First-principles data

Q: What does DFT-PBEsol give for MgBeHg<sub>2</sub>S<sub>4</sub> (I-42m) (remark: doubtful)?
A: The low-frequency dielectric constant is 13.2.

Task: estimate the DFT-PBEsol result for PbCO<sub>2</sub>Cl (C2/m).
Answer: low-frequency dielectric constant 30.8

Task: estimate the DFT-r2SCAN result for SrGa<sub>4</sub>O<sub>7</sub> (C2/c) (-0.75% uniaxial strain along [010]).
Answer: low-frequency dielectric constant 9.4

Task: estimate the DFT-r2SCAN result for NaBO<sub>2</sub> (Cc).
Answer: low-frequency dielectric constant 4.0

Q: What does DFT-r2SCAN give for Li<sub>2</sub>CdGeBr<sub>6</sub> (R3)?
A: The low-frequency dielectric constant is 23.5.

Q: What does DFT-r2SCAN give for Hf<sub>2</sub>ZrS<sub>6</sub> (Cm) (+1% uniaxial strain along [100])?
A: The low-frequency dielectric constant is 32.5.

Q: What does DFT-PBEsol give for shirokshinite (K<sub>0.5</sub>Na<sub>0.5</sub>MgSi<sub>2</sub>O<sub>5</sub>F) (-4.5% uniaxial strain along [100], other dimensions held)?
A: The low-frequency dielectric constant is 6.2.

Task: estimate the DFT-PBEsol result for BaMg<sub>2</sub>SeS<sub>2</sub> (Immm) (+3% uniaxial strain along [001]).
Answer: low-frequency dielectric constant 15.3

Q: What does r2SCAN+D3(BJ) give for Ca<sub>3</sub>SbBr<sub>2</sub>Cl (P4/mmm)?
A: The low-frequency dielectric constant is 14.4.

Task: estimate the r2SCAN+D3(BJ) result for SrHOCl (P63mc).
Answer: low-frequency dielectric constant 6.2

Q: What does r2SCAN+D3(BJ)-ATM give for lithium niobite (LiNbO<sub>2</sub>) (-3% uniaxial strain along [11-20], other dimensions held)?
A: The low-frequency dielectric constant is 13.6.

Task: estimate the DFT-r2SCAN result for Ba<sub>2</sub>Nb<sub>2</sub>O<sub>7</sub> (C2/m).
Answer: low-frequency dielectric constant 8.0